Q: What does PBE0-D3(BJ)//ωB97X-D3(BJ) give for the gas-phase dissociation 1,2,4,5-C6H2F4 → C6HF4 (SMILES Fc1[c]c(F)c(F)cc1F) + H (parent molecule: 1,2,4,5-tetrafluorobenzene) (remark: not checked against measurements)?
A: The bond dissociation energy at 0 K is 4.90 eV.

Task: estimate the ωB97M-V//ωB97X-D3(BJ) result for the gas-phase dissociation CF3I → CF3 + I (remark: not checked against measurements).
Answer: bond dissociation energy at 0 K 2.27 eV

Q: What does PBE0-D3(BJ)//ωB97X-D3(BJ) give for the gas-phase dissociation SiMe2(NHSiMe3) → SiMe2 + NHSiMe3 (remark: not checked against measurements)?
A: The bond dissociation energy at 0 K is 3.81 eV.

Task: estimate the CCSD(T)//ωB97X-D3(BJ) result for the gas-phase dissociation TiMeF → TiF + CH3 (remark: not checked against measurements).
Answer: bond dissociation energy at 0 K 2.85 eV

Task: estimate the ωB97M-V//ωB97X-D3(BJ) result for the gas-phase dissociation Ru(dmbd)(CO)2 → Ru(dmbd)(CO) + CO (dmbd: 2,3-dimethylbutadiene) (remark: not checked against measurements).
Answer: bond dissociation energy at 0 K 1.76 eV

Task: estimate the ωB97M-V//ωB97X-D3(BJ) result for the gas-phase dissociation Mo(NtBu)2H2 → Mo(NtBu)2H + H (remark: not checked against measurements).
Answer: bond dissociation energy at 0 K 3.05 eV

Task: estimate the PBE0-D3(BJ)//ωB97X-D3(BJ) result for the gas-phase dissociation HOCH2CH2OH → HOCHCH2OH + H (parent molecule: ethylene glycol) (remark: not checked against measurements).
Answer: bond dissociation energy at 0 K 3.80 eV

Task: estimate the r2SCAN-D4//ωB97X-D3(BJ) result for the gas-phase dissociation MoHCl3 → MoCl3 + H (remark: not checked against measurements).
Answer: bond dissociation energy at 0 K 2.50 eV

Q: What does B2GP-PLYP-D3(BJ)//ωB97X-D3(BJ) give for the gas-phase dissociation InCl(NH2)2 → In(NH2)2 + Cl (remark: not checked against measurements)?
A: The bond dissociation energy at 0 K is 4.00 eV.

Q: What does r2SCAN-D4//ωB97X-D3(BJ) give for the gas-phase dissociation AlMe(NiPr2) → Al(NiPr2) + CH3 (remark: not checked against measurements)?
A: The bond dissociation energy at 0 K is 1.74 eV.

Q: What does B2GP-PLYP-D3(BJ)//ωB97X-D3(BJ) give for the gas-phase dissociation SiH2(NCMe) → SiH2 + MeCN (NCMe: acetonitrile) (remark: not checked against measurements)?
A: The bond dissociation energy at 0 K is 0.91 eV.

Q: What does PBE0-D3(BJ)//ωB97X-D3(BJ) give for cleavage of the WS2–O bond in gas-phase WOS2 (remark: not checked against measurements; a ground state's spin is unsure)?
A: The bond dissociation energy at 0 K is 6.35 eV.

Q: What does B2GP-PLYP-D3(BJ)//ωB97X-D3(BJ) give for cleavage of the SiBr3–Br bond in gas-phase SiBr4 (remark: not checked against measurements)?
A: The bond dissociation energy at 0 K is 3.71 eV.

Task: estimate the CCSD(T)//ωB97X-D3(BJ) result for cleavage of the MoOCl–H bond in gas-phase Mo(O)HCl (remark: not checked against measurements; some of this molecule's thresholds have a large triples correction).
Answer: bond dissociation energy at 0 K 2.90 eV

Q: What does PBE0-D3(BJ)//ωB97X-D3(BJ) give for the gas-phase dissociation ZnCl(NMe2) → Zn(NMe2) + Cl (remark: not checked against measurements)?
A: The bond dissociation energy at 0 K is 4.53 eV.

Q: What does B2GP-PLYP-D3(BJ)//ωB97X-D3(BJ) give for the gas-phase dissociation MoCl(NCMe)2 → Mo(NCMe)2 + Cl (NCMe: acetonitrile) (remark: not checked against measurements)?
A: The bond dissociation energy at 0 K is 4.45 eV.

Task: estimate the r2SCAN-D4//ωB97X-D3(BJ) result for the reaction CrBr(g) → Cr(g) + Br(g) (remark: not checked against measurements; includes a large, rough spin-orbit shift).
Answer: bond dissociation energy at 0 K 3.28 eV

Task: estimate the PBE0-D3(BJ)//ωB97X-D3(BJ) result for the gas-phase dissociation PtO(OH) → Pt(OH) + O (remark: not checked against measurements).
Answer: bond dissociation energy at 0 K 4.31 eV

Q: What does PBE0-D3(BJ)//ωB97X-D3(BJ) give for the gas-phase dissociation ZrCl2(OiPr) → ZrCl2 + OiPr (remark: not checked against measurements)?
A: The bond dissociation energy at 0 K is 5.19 eV.

Q: What does PBE0-D3(BJ)//ωB97X-D3(BJ) give for cleavage of the CFI–F bond in gas-phase CF2I (remark: not checked against measurements)?
A: The bond dissociation energy at 0 K is 4.31 eV.

Q: What does ωB97M-V//ωB97X-D3(BJ) give for the unimolecular gas-phase decomposition of HfCl(NH3) to HfCl + NH3 (remark: not checked against measurements)?
A: The bond dissociation energy at 0 K is 1.06 eV.

Task: estimate the ωB97M-V//ωB97X-D3(BJ) result for cleavage of the CHFBr–I bond in gas-phase CHFBrI (remark: not checked against measurements).
Answer: bond dissociation energy at 0 K 2.04 eV

Q: What does PBE0-D3(BJ)//ωB97X-D3(BJ) give for the gas-phase dissociation La(vinyl)Cl2 → LaCl2 + C2H3 (remark: not checked against measurements)?
A: The bond dissociation energy at 0 K is 3.32 eV.

Task: estimate the ωB97M-V//ωB97X-D3(BJ) result for the unimolecular gas-phase decomposition of Co(CO)(NO)(N2) to Co(CO)(N2) + NO (remark: not checked against measurements; the double hybrid and the other functionals disagree; spin-contaminated).
Answer: bond dissociation energy at 0 K 1.45 eV

Task: estimate the r2SCAN-D4//ωB97X-D3(BJ) result for the gas-phase dissociation SnH3(NHtBu) → SnH2(NHtBu) + H (remark: not checked against measurements).
Answer: bond dissociation energy at 0 K 2.86 eV

Q: What does r2SCAN-D4//ωB97X-D3(BJ) give for cleavage of the WCl–S bond in gas-phase WSCl (remark: not checked against measurements)?
A: The bond dissociation energy at 0 K is 5.66 eV.

Q: What does CCSD(T)//ωB97X-D3(BJ) give for the gas-phase dissociation SbOCl2 → SbCl2 + O (remark: not checked against measurements)?
A: The bond dissociation energy at 0 K is 2.95 eV.

Q: What does B2GP-PLYP-D3(BJ)//ωB97X-D3(BJ) give for the unimolecular gas-phase decomposition of Cu(CO) to Cu + CO (remark: not checked against measurements)?
A: The bond dissociation energy at 0 K is 0.45 eV.

Task: estimate the ωB97M-V//ωB97X-D3(BJ) result for cleavage of the GaCl(AsH3)–Cl bond in gas-phase GaCl2(AsH3) (remark: not checked against measurements).
Answer: bond dissociation energy at 0 K 2.19 eV

Q: What does B2GP-PLYP-D3(BJ)//ωB97X-D3(BJ) give for the gas-phase dissociation BMe2(NH3) → BMe(NH3) + CH3 (remark: not checked against measurements)?
A: The bond dissociation energy at 0 K is 3.66 eV.

Q: What does ωB97M-V//ωB97X-D3(BJ) give for the reaction BaH(g) → Ba(g) + H(g) (remark: not checked against measurements)?
A: The bond dissociation energy at 0 K is 1.99 eV.

Task: estimate the ωB97M-V//ωB97X-D3(BJ) result for the gas-phase dissociation GaH3(PMe3) → GaH2(PMe3) + H (remark: not checked against measurements).
Answer: bond dissociation energy at 0 K 3.46 eV